Computed values

| formula | space group | functional | calculated bandgap [eV] | experiment |
|---|---|---|---|---|
| Ca4Rb3F12 | Im-3 | r2SCAN meta-GGA | 0.00 | - |
| VCr2S4 | Cm | HSE06 hybrid DFT | 1.06 | - |
| C10H8N2S | P-1 | HSE06 hybrid DFT | 4.01 | - |
| Pb3BaO4 | P-62c | HSE06 hybrid DFT | 2.92 | - |
| HfU2Tl2Te6 | C2/m | HSE06 hybrid DFT | 0.50 | - |
| Ti3La2O9 | C2/m | HSE06 hybrid DFT | 3.56 | - |
| AlCuNaF6 | P-31c | HSE06 hybrid DFT | 4.42 | - |
| pyrite-type FeSe2 | - | HSE06 hybrid DFT | 1.58 | FeSe2 (Pnnm): band gap 0.9 eV |
| Ga3Mn2Ti | Cmmm | r2SCAN meta-GGA | 0.00 | - |
| Au2Pd8S | P-1 | HSE06 hybrid DFT | 0.00 | - |
| SnMnOCl2 | Cmcm | HSE06 hybrid DFT | 3.65 | - |
| TiCrCuS4 | Cm | HSE06 hybrid DFT | 0.60 | - |
| MgGaAlTe3Se | P1 | r²SCAN+rVV10 | 1.93 | - |
| Li3Tl2Br5 | C2/m | HSE06 hybrid DFT | 3.89 | - |
| Be2MgAs2 | P-3m1 | HSE06 hybrid DFT | 0.96 | - |
| C14H20Cl2N2Na2O7S2 | C2 | HSE06 hybrid DFT | 4.73 | - |
| Fr2TlZrOF5 | I4mm | HSE06 hybrid DFT | 5.25 | - |
| Sr2FeMoO6 | C2/m | HSE06 hybrid DFT | 0.00 | Sr2FeMoO6 (double perovskite, P4/mmm): band gap 0 eV (metallic, no gap) |
| LaAu2GaGe | P4/nmm | HSE06 hybrid DFT | 0.00 | - |
| SnCuBaAs2 | C2/m | HSE06 hybrid DFT | 0.00 | - |
| 2H-MoSe2 | P63/mmc | HSE06 hybrid DFT | 1.48 | band gap 1.1 eV (2H, bulk, indirect) |
| CrWV | Cmcm | r2SCAN meta-GGA | 0.00 | - |
| VNa2F6 | C2/m | HSE06 hybrid DFT | 3.28 | - |
| PtRhB | Pmn2_1 | r2SCAN meta-GGA | 0.00 | - |